Calculated properties

ωB97X-D3(BJ) predicts that gaseous Zn(allyl)Cl⁻ (doublet, anion of: (allyl)chlorozinc) has a Hirshfeld atomic charge of Zn of 0.02 e, a sum of Hirshfeld atomic charges over the allyl ligand of -0.50 e, a Hirshfeld atomic charge of Cl of -0.52 e, a Zn Hirshfeld spin population of 0.74, a Hirshfeld spin population on the allyl ligand of 0.18 and a Cl Hirshfeld spin population of 0.07.

HSE06 ΔSCF on r²SCAN geometries predicts that Mg$_{Si}$-S$_{O}$ in quartz (SiO$_2$) (P3$_2$21, no. 154) (charge 0, atom: Mg with 4 O at 1.85 to 2.20 Å, part of the defect) (remark: such values missed their lab check, which had only other elements; the frozen core may make Mg's shifts 10 to 20% too large) has a Mg 2p core-level binding energy shift relative to substitutional Mg on the Si site in charge state -2 of 4.08 eV.

r²SCAN+rVV10 gives a neutral Sn atom on Si's site in H-covered Si(001)-2×1, strained by −1.5% in its plane (2.29 nm² cell) (remark: its k-points omit Γ, so the gap may be too wide) a highest occupied level of the slab (with Sn in the fourth atomic layer (between the dimer rows), relative to vacuum) of -4.98 eV, a lowest unoccupied level of the slab (with Sn in the fourth atomic layer (between the dimer rows), relative to vacuum) of -3.70 eV, a highest occupied level of the slab (with Sn in the fourth atomic layer (under a dimer row), relative to vacuum) of -5.00 eV and a lowest unoccupied level of the slab (with Sn in the fourth atomic layer (under a dimer row), relative to vacuum) of -3.72 eV.

DFT-HSE06 predicts that a C dangling bond back-bonded to three Si atoms near the Al$_2$O$_3$/4H-SiC(0001) interface (1.0 Å into the 4H-SiC from interface 2, the C face, (000-1), of 4H-SiC against Al2O3, total charge +1, reaction: C-H → bare C + H in a nearby bond) (remark: one path at one site in one model; this method missed its lab check) has a ΔE‡ (forward) of 2.82 eV.

optB88-vdW//rev-vdW-DF2 predicts that the reaction cyclo[CH2CH2CH2CHCHCH]* → chd* + H* on Al-terminated γ-TiAl(110) (chd: 1,3-cyclohexadiene) (remark: the same calculation in rev-vdW-DF2 missed its lab check) has an energy barrier for the surface reaction from the adsorbed initial state of 1.09 eV.

r²SCAN ΔSCF on HSE06 geometries predicts that a Ga atom (bonded to 3 N at 1.87 to 1.90 Å; 2.2 Å from the defect's centre; 1.3 Å into the Al0.25Ga0.75N from the interface at the Ga face (0001) of Al0.25Ga0.75N) at an O vacancy (charge +2; 0.8 Å into the amorphous Al2O3 from the interface at the Ga face (0001) of Al0.25Ga0.75N) in a stack of Al$_2$O$_3$/Al$_{0.25}$Ga$_{0.75}$N(0001) interface (remark: atoms' shifts narrowly missed their lab check; one small model of the interface; the glass has partly ordered) has a Ga 2p core-level shift (CLS) referenced to the same atom in the defect-free cell of 1.57 eV.

r²SCAN ΔSCF on r²SCAN+rVV10 geometries gives an Al atom (bonded to 3 C, and to 2 Ni and Al of the surface) of intact adsorbed AlMe3 on bare (110) face of NiAl (coverage = 1.08/nm2) (remark: its lab check passed, but had no case like this) an Al 2p3/2 relative binding energy (substrate line set to zero) of -0.07 eV, an initial-state component of the Al 2p3/2 binding energy shift with respect to the substrate line of -0.68 eV and an Al 2p3/2 core-level shift from the substrate line (final-state part only) of 0.61 eV.

transition-state theory with Eckart tunneling on r²SCAN-D4//ωB97X-D3(BJ) gives the gas-phase reaction HN(CH3)2 + Si(OH)3(Si(OH)3) → SiH(OH)3 + Si(OH)3(N(CH3)2) (second reactant: a molecular model of an oxygen vacancy, which is an Si-Si bond; surface modeled: silica) (remark: not checked against measurements) a log10(k$_∞$/cm³ molecule⁻¹ s⁻¹) at 100 °C of -24.3, a log10(k$_∞$/cm³ molecule⁻¹ s⁻¹) at 200 °C of -22.5, a log10(k$_∞$/cm³ molecule⁻¹ s⁻¹) at 300 °C of -21.4 and a log10(k$_∞$/cm³ molecule⁻¹ s⁻¹) at 400 °C of -20.5.

PBEsol on rescaled r²SCAN geometries (VASP) gives Sb on Si's site at the triple Shockley stacking fault (5,3) on (0001) in SiC (P63mc) (4H polytype, Zhdanov numbers counted towards the Si face, charge +1, relative to its hexagonal site in the bulk on the polar fault's lower-energy side) (remark: not checked against measurements; uncertain by about 0.01 eV from the potential step across the fault) a segregation energy E$_{seg}$ (negative if favorable) in locally cubic stacking, 0.9 Å from the fault center on the anion-face side of 0.181 eV, an E$_{site}$ at d = 1.6 Å from the fault center (cation-face side, hexagonal layer) of 0.193 eV and a segregation energy E$_{seg}$ (negative if favorable) in locally cubic stacking, 3.5 Å from the fault center on the anion-face side of 0.112 eV.

transition-state theory on optB88-vdW//r²SCAN+rVV10 predicts that the reaction SiMe3(NMe2) → SiMe3* + NMe2* (SiMe3(NMe2) = (dimethylamino)trimethylsilane) on W native oxide, modeled as a-WO$_3$ with 4.1 OH/nm² (lateral cell area 1.46 nm², under 10 Pa of gas) (remark: r2SCAN+rVV10 missed its lab check on sticking probabilities; one patch of a glass that a learned potential made; the product can fall back, so it assumes a further step that takes 1 s; with estimated vibrations) has a log10 of the net turnover frequency in s⁻¹ at 150 °C, neglecting competing reactions of -2.5, a log10 of the net turnover frequency in s⁻¹ at 250 °C, neglecting competing reactions of -3.0, a log10 of the net turnover frequency in s⁻¹ at 350 °C, neglecting competing reactions of -4.8 and a log10 of the net turnover frequency in s⁻¹ at 450 °C, neglecting competing reactions of -6.1.

DD-RSH-CAM gives the point defect Ru$_{i}$ in CuAu-ordered Ga$_{0.5}$Al$_{0.5}$As (P$\bar{4}$m2, no. 115) (chemically ordered alloy) (remark: a lower state may be missing; this method missed its lab check on levels) a luminescence band width at 300 K for capture of an electron by the defect with charge +1 of 0.26 eV.

r²SCAN+rVV10 predicts that a full inhibitor layer of bis(dimethylamino)dimethylsilane (bound by SiMe2(NMe2)2 + H* → SiC4H12N* + C2H7N) on amorphous Ta$_2$O$_5$ surface with an OH density of 4.7 nm⁻² (1.27 nm² surface unit cell, packing density 3.1 molecules/nm²) (remark: one patch of a glass that a learned potential made; the slab has a lower form) has a largest pinhole diameter after desorption of the least strongly bound molecule of 3.5 Å, a fractional surface coverage by the molecules' van der Waals spheres of 0.97, a diameter of the largest gap in the layer of 0.6 Å and a mean vertical distance from the surface to the molecules' topmost atoms of 4.3 Å.